## rutile (TiO2), ε_[001] = -1%, uniaxial
HSEsol results
computed band gap: 3.30 eV
lab value: unstrained TiO2 (rutile, P42/mnm): band gap = 3.05 eV (crystalline)

## hexagonal Hf2N2S (P6_3/mmc)
r2SCAN results
mean electron effective mass: 0.44 electron masses

## cubic Ge5C3 (P-43m)
PBEsol results
remark: without LO-TO splitting
highest zone-center phonon frequency: 599 cm⁻¹

## TiAs (Fm-3m)
MACE-MPA-0 (machine-learned potential) results
formation energy: -0.86 eV per atom
lab value: TiAs (P63/mmc): formation enthalpy = -0.7758 eV/atom

## hexagonal Ta2NbV3N6 (P-6)
PBEsol results
computed band gap: 0.00 eV

## rhombohedral HfZr4N5 (R-3m), +2% equibiaxial strain in (0001), other strain components zero
LDA results
density of states within about 0.2 eV of the Fermi level: 0.353 states/eV per atom

## tetragonal ScBiO4 (I-4)
r2SCAN results
remark: doubtful
hole mass (harmonic mean over directions): 8.273 m_e

## monoclinic InSbTe3 (C2/m)
vdW-DF-cx results
density of states within about 0.4 eV of the Fermi level: 0.307 states/eV per atom
energy relative to the P-1 order: 1.903 meV/atom

## SnAl2HfO6 (P4/mmm)
PBE results
formation energy: -2.41 eV per atom

## FeSi-type RuSi
vdW-DF-C09 results
formation energy: -0.65 eV per atom
lab value: RuSi (phase not stated): formation enthalpy = -84.098 kJ/mol

## CoNiSi4 (P4/mmm)
PBE results
remark: doubtful: it includes the strain energy of another functional's geometry
formation energy: -0.41 eV per atom

## purple plague (AuAl2) (Fm-3m), +1.5% strain along [001], no Poisson relaxation
PBEsol results
density of states within about 0.2 eV of the Fermi level: 0.306 states/eV per atom
mean Fermi velocity: 10.82 10⁵ m/s
energy relative to the unstrained cell: 1.882 meV/atom
uniaxial stress, positive in tension: 2.207 GPa

## orthorhombic Ta2O5 (Cmmm), biaxially strained by -3.6% in the (001) plane
LDA results
energy relative to the unstrained cell: 78.14 meV/atom
mean in-plane stress, positive in tension: -28.53 GPa

## cubic Zn2CdPb (F-43m)
revPBE results
remark: doubtful
density of states within about 0.2 eV of the Fermi level: 0.396 states/eV per atom

## tetragonal MnFePd6 (P4/mmm)
PBE results
formation energy: -0.17 eV per atom

## monoclinic Ba2SrTi3O9 (Cm), +1% equibiaxial strain in (001), other strain components zero
PBE results
energy relative to the unstrained cell: 1.790 meV/atom
mean in-plane stress, positive in tension: 2.543 GPa

## trigonal TaW2MoSe8 (P3m1), -3.6% equibiaxial strain in (0001), other strain components zero
LDA results
remark: doubtful
density of states within about 0.4 eV of the Fermi level: 0.239 states/eV per atom

## FeNiSbBr (P3m1)
PBEsol results
formation energy: 0.12 eV per atom

## Mg2GeSiN4 (Pc), +2.4% uniaxial strain along [100]
PET-OMAD-S (machine-learned potential) results
energy relative to the unstrained cell: 4.961 meV/atom
uniaxial stress, positive in tension: 5.994 GPa

## cubic Na3Sb (Fm-3m)
PBE results
computed smallest direct gap: 0.396 eV
lab value: Na3Sb (hexagonal, P63/mmc): band gap = 1.1 eV (n-type photocathode)

## monoclinic B2NP (Cm)
SevenNet-0+D3(BJ) (machine-learned potential) results
lowest optical phonon at the zone centre (negative if imaginary): 191.3 cm⁻¹

## orthorhombic SnGeSi4 (Imm2), +1.5% equibiaxial strain in (001), other strain components zero
WC results
computed smallest direct gap: 0.254 eV

## hexagonal MoSSe (P-6m2), shear strain of +3.6% between the [1-100] and [11-20] directions
PBE+D3(BJ) results
mean distance to the nearest neighbour: 2.451 Å
shortest distance from Mo to its first shell of neighbours: 2.399 Å
longest distance from Mo to its first shell of neighbours: 2.528 Å

## cubic perovskite CsMnF3
r2SCAN results
remark: not the ground state
Poisson's ratio (Hill average): 0.294
longitudinal speed of sound in a polycrystal: 4.838 km/s
transverse speed of sound in a polycrystal: 2.615 km/s
elastic Debye temperature: 343.7 K